Simulation summary

With r2SCAN with half a core hole, we obtain for an O atom (neighbours Zn at 1.89 Å (which has 3 O), Zn at 1.96 Å (4 O), Zn at 2.00 Å (4 O), Zn at 2.05 Å (4 O); 3.11 Å from the defect) at an O vacancy (charge 0; the missing O was bonded to 2 In and 2 Zn; nearest metals In at 1.5 Å, Zn at 1.9 Å, Zn at 2.4 Å, In at 2.5 Å and Zn at 2.9 Å) in a-InZnO (In:Zn = 1:2) (broadening of 1 eV, energy axis shifted so the ZnO peak matches experiment) (remark: such values missed their lab check; a learned potential made the glass; includes a lasting rearrangement of the glass) an O K-edge onset energy (σ = 0.25 Mb) of 531.89 eV, an E_centroid (O K-edge XAS, 528–548 eV) of 538.95 eV, an energy of the 1st of 2 peaks in the oxygen K-edge X-ray absorption spectrum of 537.0 eV and an O K-edge photoabsorption peak location (no. 2 of 2) of 542.1 eV.
Calculations on ZrO2 (space group P42/nmc) (tetragonal phase, tensile loading in the [100] direction, all other stress components relaxed) with r²SCAN (remark: past the first instability in r2SCAN) yield an ε_trans along [010] at ε_axial = +32.5% of -10.8 %, an ε_trans along [010] at ε_axial = +35% of -11.0 %, an ε_trans along [010] at ε_axial = +37.5% of -11.2 % and an ε_trans along [010] at ε_axial = +40% of -11.5 %.
With HSE, we obtain for a C-for-O substitution next to a Ge-for-Si substitution (C_O–Ge_Si) in alpha-quartz SiO2 (space group P3221) (ground-state configuration in each charge state) (remark: the supercell may bias an open shell's anisotropy; not checked against measurements) a formation enthalpy change ΔHf of the defect (q = -1, EF = E_VBM) at -1.5% hydrostatic volumetric strain of 37 meV, a formation enthalpy change ΔHf of the defect (q = -1, EF = E_VBM) at +1.5% hydrostatic volumetric strain of -36 meV, a formation energy at -2% (001) biaxial strain relative to the unstrained crystal, charge state -1, Fermi level at the valence band maximum of 104 meV, a formation energy at +2% (001) biaxial strain relative to the unstrained crystal, charge state -1, Fermi level at the valence band maximum of -111 meV, a formation enthalpy change of the defect in charge state -1 with uniaxial loading along [100] to -1% strain, preferred orientation, Fermi energy at the valence-band edge of 14 meV and a formation enthalpy change of the defect in charge state -1 with uniaxial loading along [100] to +1% strain, preferred orientation, Fermi energy at the valence-band edge of -54 meV.
Calculations on the Langmuir–Hinshelwood reaction of Ta(CH3O)5(NH2)* with H* yielding Ta(CH3O)4(NH2)* and CH3OH* on N-terminated epsilon-TaN(10-11) with rev-vdW-DF2 yield a d(Ta–O) at the transition state for the bond being cleaved of 3.74 Å, a d(O–H) at the transition state for the incipient bond of 1.31 Å, an abs(ν_imag) at the TS, rigid slab of 1320 cm⁻¹, a net QTAIM charge on the adsorbate in the transition state of -0.99 e and a ΔE_ZPE‡ for the forward reaction of -0.20 eV.
With RPBE, we obtain for a N-for-Se substitution (N_Se) in 2H-WSe2 (2H polytype, at the measured lattice, charge -1, C3v symmetry, local vibrational mode: the 2nd highest of 3, mainly a stretch of W-N, degenerate) a harmonic wavenumber of 551 cm⁻¹.
With r2SCAN ΔSCF on r2SCAN+rVV10 geometries, we obtain for an Al atom (in C2H5Al; bonded to 2 C, and to 3 Ta of the surface) of reacted AlMe2Cl (split into C2H5Al (on Ta), H (on Ta) and Cl (on Ta)) on bare (110)-oriented tantalum surface (at a coverage of 0.81/nm²) (remark: its lab check passed, but had no case like this; its calibration, in a metal, may not carry over; other products may be lower) an Al 2p3/2 binding energy (referenced to the Fermi level, calibrated to one measured line) of 72.44 eV.
With DFT-LDA, we obtain for anatase-phase TiO2 in which carbon replaces 1 of the titanium atoms in 16 formula units (at zero stress) (remark: the same calculation in r2SCAN+rVV10 missed its lab check; these methods wrongly put other TiO2 phases below rutile) a relative phase energy E − E(rutile) of -4.3 meV per formula unit.
With r²SCAN, we obtain for a Si-for-Al substitution next to an Y-for-Al substitution (Si_Al–Y_Al) in α-Al2O3 (charge +1, atom: O with 1 Si at 1.86 Å, 2 Al at 1.86 to 1.93 Å and 1 Y at 2.34 Å, 1.9 Å from the defect) a ground-state q_Bader(O) of -1.62 e and a change in O Bader charge relative to the perfect crystal of 0.05 e.
With HSE06 on r2SCAN geometries, we obtain for an O atom (bonded to 4 Ga; 3.97 Å from the defect) at interstitial H (charge +1; as a hydroxyl; nearest metals Ga at 2.4 Å, Ga at 2.5 Å, Ga at 2.5 Å, Ga at 2.6 Å and Ga at 3.0 Å) in a-Ga2O3 (remark: such values missed their lab check; a learned potential made the glass) a ¹⁷O QCC (C_Q) of 2.31 MHz.
With r²SCAN, we obtain for zinc segregated at the Cu(111)∥N-terminated wz-AlN(000-1) coincidence interface (ground-state interstitial site, one solute per 0.72 nm² of interface, 13:9 surface-cell match, rotation angle 13.9°, AlN under -2.2% and -2.2% in-plane strain) (remark: not checked against measurements; an idealized interface, with no sites tried inside the AlN; the cell's two interfaces act on each other across the thin layer) an impurity segregation energy with respect to the substitutional position in bulk Cu (negative = attractive) of -0.13 eV.
With r²SCAN, we obtain for a Hf-for-Ru substitution (Hf_Ru) in RuAl (space group Pm-3m) (remark: not checked against measurements) a solution energy of Hf relative to bulk Hf and bulk Ru of 0.24 eV.
With rev-vdW-DF2//r2SCAN+rVV10, we obtain for F2 adsorbed on fluorinated rutile SnO2(110), with 4.7 terminal F and 4.7 bridging F per nm² (coverage 0.78 per nm², intact) (remark: not checked against measurements; depends on the slab's thickness) an electronic adsorption energy ΔE_ads, exothermic negative of -0.11 eV.
With harmonic transition-state theory on optB88-vdW//rev-vdW-DF2, we obtain for the reaction Al(Me-amd)Cl2* → Al(Me-amd)Cl* + Cl* on Al-terminated Ni2Al3(10-11) (Me-amd: N,N'-dimethylacetamidinate) (remark: the same calculation in rev-vdW-DF2 missed its lab check on barriers; the barrier may be far too high, as the path may not begin at the reactant's lowest pose) a log10 k_fwd (s⁻¹) at 200 °C of 7.9, a log10 k_fwd (s⁻¹) at 300 °C of 9.0, a log10 k_fwd (s⁻¹) at 400 °C of 9.8, a base-10 logarithm of the per-site reverse rate constant in s⁻¹ at 300 °C and unit coverages of 5.0 and a log10 of the reaction probability per gas-surface collision at 300 °C of 0.0.
With rev-vdW-DF2, we obtain for the band of the antisymmetric C-H stretch of CH2 bonded to N and Ru (one mode per cell) at the reacting site after the step NMe2* → MeN=CH2* + H* (earlier: NMe2 is adsorbed alone) on bare Ru(0001) (1.0 nm² cell) (remark: not checked against measurements; the product may have lower forms) an integrated IR absorption intensity per cell, polarised along the surface normal of 0.0 km/mol.
Calculations on Si/Ti-terminated Ti5Si3(0001) with one Si atom 5.1 Å below the surface replaced by H (H against the vacancy wall, formation of the vacancy counted) with RPBE on rescaled rev-vdW-DF2 geometries (remark: the same calculation in rev-vdW-DF2 missed its lab check on pure metals) yield an E_sub(H_Si), references ½ H2 gas and solid Si of 3.00 eV.
With RPBE//rev-vdW-DF2, we obtain for the elementary step Zr(CH3C(CH2)CH3)Br3* → ZrBr3* + CH3C(CH2)CH3* on Al-terminated D0_23 ZrAl3(110) (remark: this method puts whole depositions too far uphill) a reaction energy with each species adsorbed separately of 0.12 eV.
Calculations on a Nb-for-Hf substitution next to a Si-for-Hf substitution (Nb_Hf–Si_Hf) in monoclinic HfO2 (space group P21/c) (charge 0, spin 1/2, about C1 symmetry, nucleus: Hf with 7 O at 2.09 to 2.25 Å, 3.44 Å from the atom with the most spin) with DD-PBE0 on HSE06 geometries (remark: hardly checked against measurements for such a metal; the isotropic part lacks core polarization) yield a ¹⁷⁷Hf isotropic hyperfine parameter a_iso of 6.08 MHz and a ¹⁷⁷Hf dipolar HFC A_dip (A∥ = A_iso + 2A_dip) of -0.31 MHz.
With LAK on r2SCAN geometries, we obtain for an O atom (bonded to 2 In and 2 Zn; 2.71 Å from the defect) at an O vacancy holding one H (charge +1; as H on metal; the missing O was bonded to 1 In and 3 Zn; nearest metals In at 1.8 Å, Zn at 2.1 Å, Zn at 2.2 Å, Zn at 2.2 Å and In at 3.3 Å) in amorphous In-Zn oxide (In:Zn = 1:3) (remark: such values missed their lab check; a learned potential made the glass) a ¹⁷O QCC (C_Q) of -2.10 MHz.
With HSE06 on r2SCAN geometries (VASP), we obtain for substitutional Ga on the C site at the (111) intrinsic stacking fault in C (space group Fd-3m) (charge state 0, carrier included as in heavily doped material, relative to the bulk site) (remark: not checked against measurements; the cell has little or no gap) a site energy at 0.3 Å from the fault center (hexagonal stacking) of -0.664 eV and a site energy at 1.8 Å from the fault center (hexagonal stacking) of -0.313 eV.
With r²SCAN, we obtain for a Pd-for-Zr substitution (Pd_Zr) in ZrB2 (space group P6/mmm) (chemical potentials bounded by the elemental phases or spontaneous vacancy formation, competing compounds not considered) (remark: not checked against measurements; may not be converged with the cell's size) a dissolution energy of Pd from bulk Pd (Zr-rich) of 5.08 eV and a dissolution energy of Pd from bulk Pd (B-rich) of 1.88 eV.
Calculations on BP:Si (F-43m, [Si] = 2.7×10²¹ cm⁻³, 6.25% of the B sublattice) (neutral dopants in a periodic supercell, undoped r2SCAN lattice parameters, without SOC) with r²SCAN (remark: the same calculation in HSE06 missed its lab check) yield an electron optical effective mass of 0.446 m_0 and a bare free-carrier plasmon energy of 2.88 eV.
With r²SCAN, we obtain for an O atom (bonded to 3 Ga; 2.70 Å from the defect) at an O vacancy holding two H (charge +2; as one H on metal and a hydroxyl; the missing O was bonded to 3 Ga; nearest metals Ga at 1.8 Å, Ga at 2.0 Å, Ga at 2.2 Å, Ga at 3.1 Å and Zn at 3.6 Å) in a-GaZnO (Ga:Zn = 5:1) (remark: such values missed their lab check; a learned potential made the glass) a ¹⁷O QCC (C_Q) of 4.71 MHz and an EFG asymmetry parameter η of 0.63.
With BEEF-vdW on rescaled rev-vdW-DF2 geometries, we obtain for I in place of one Sc atom 2.6 Å below the Sc-terminated ScSi(010) surface (axes c < a < b) (remark: the same calculation in rev-vdW-DF2 missed its lab check on pure metals) a formation energy of substitutional I on the Sc site relative to HI(g) − 1/2 H2(g) and Sc(s) of 4.13 eV.
With GGA-PBEsol, we obtain for wurtzite AlN co-doped with Ca (16.7% of cation sites) and Zr (16.7% of cation sites) ((0001)-oriented film at +2% epitaxial strain, biaxial, one Al32Ca8Zr8N48 special quasirandom structure, uniform switching through the hexagonal layered (h-BN-type) phase) (remark: the same calculation in r2SCAN+rVV10 missed its lab check; real films switch at far lower fields) a theoretical intrinsic coercivity from the steepest slope of the polarization-reversal path, forward of 17.1 MV/cm and a backward-switching intrinsic Ec, from the steepest gradient of the energy–polarization path of 17.2 MV/cm.
With r2SCAN+rVV10, we obtain for antipolar orthorhombic (Pbca) HfO2 co-doped with 3.12 cat.% Mg and 3.12 cat.% W (relaxed lattice parameters and positions (zero stress), one Hf30MgWO64 SQS, no configurational averaging) (remark: not checked against measurements) a relative energy with respect to the ferroelectric Pca2_1 phase of -19.3 meV per formula unit.
With r²SCAN, we obtain for an additional F atom in a-Ta36Si14N50 (in one cell, at the highest saddle of the easiest endless path, with nearby atoms Ta 2.05, Si 2.09, Ta 2.09, N 2.27, N 2.31, Ta 2.55 Å away, without zero-point energy) (remark: not checked against measurements; a most stable site has a host atom moved to another place, and a lower one may have been missed; for H in metallic glasses such barriers are mostly above the measured ones; a learned potential made the glass) a diffusion activation energy of 3.03 eV.
Calculations on a Zn atom (bonded to 4 O; to 5 O without the defect; 2.62 Å from the defect) at an O vacancy holding two H (charge +2; as one H on metal and a hydroxyl; the missing O was bonded to 2 In and 2 Zn; nearest metals Zn at 1.9 Å, In at 2.2 Å, In at 2.5 Å, Zn at 2.6 Å and Ga at 3.3 Å) in amorphous multicomponent oxide with In, Ga and Zn cations in a mole ratio of 1:1:2 with r²SCAN (remark: not checked against measurements; a learned potential made the glass; without the cell's charged background, about 0.2 eV higher per unit of positive charge; with the core hole its sign may differ) yield a Zn 1s binding energy shift without final-state effects, relative to the Zn average in the defect-free film of 0.59 eV and a Zn 1s binding energy shift without final-state effects, relative to the same atom in the absence of the defect of 0.18 eV.
Calculations on H_i near the a-Al2O3/a-SiO2 interface (2.6 Å inside a-Al2O3 from interface 1, coordinated by 1 O (q = +1) or 2 Al (q = -1)) with r²SCAN (remark: one site in one model; includes a wider rearrangement of the stack; the H stays a proton, with its electrons on the stack's own atoms; its depth differs with its charge; the same calculation in HSE06 missed its lab check) yield an effective correlation energy U for defect charge q = 0 of -2.72 eV.
With r²SCAN, we obtain for a Ga atom (neighbours O at 1.83, 1.83 and 1.84 Å; H at 1.67 Å; nearest metal Ga at 2.98 Å; 1.67 Å from the defect) at an O vacancy holding one H (charge +1; as H on metal; the missing O was bonded to 3 Ga; nearest metals Ga at 1.9 Å, Ga at 2.2 Å, Ga at 2.5 Å, Ga at 3.4 Å and Ga at 3.4 Å) in a-InGaO (In:Ga = 1:5) (remark: not checked against measurements; a learned potential made the glass; includes a lasting rearrangement of the glass; without the cell's charged background, about 0.2 eV higher per unit of positive charge; with the core hole its sign may differ) a Ga 1s binding energy shift without final-state effects, relative to the Ga average in the defect-free film of 0.16 eV and a Ga 1s binding energy shift without final-state effects, relative to the same atom in the absence of the defect of 0.53 eV.
With r2SCAN+rVV10//rev-vdW-DF2, we obtain for CH3O on the (321) surface of molybdenum precovered with 6.3 bromine atoms per nm² (supercell area of 1.11 nm²) (remark: the same calculation in rev-vdW-DF2 missed its lab check on clean surfaces) a formation energy referenced to gas-phase CH4, H2O and H2 of -0.37 eV and a coverage-induced change in adsorption energy from the clean surface (positive if weaker) of 0.51 eV.
With harmonic transition-state theory on RPBE//rev-vdW-DF2, we obtain for the reaction SiF3I* → SiF2I* + F* on Co/Si-terminated CoSi2(110) (remark: the path may rise further; only an estimate, as no saddle converged; the reactant is unbound in this method, so this means little) a log10 k_fwd (s⁻¹) at 200 °C of 7.0, a log10 k_fwd (s⁻¹) at 300 °C of 7.9 and a log10 k_fwd (s⁻¹) at 400 °C of 8.5.
With r2SCAN+rVV10 with HSE06 band edges, we obtain for Gd on Cd's site in zinc-blende CdTe (space group F-43m) (remark: this method missed its lab check) a most positive thermodynamically stable charge state of 1 e and a lowest stable net charge of 0.00 e.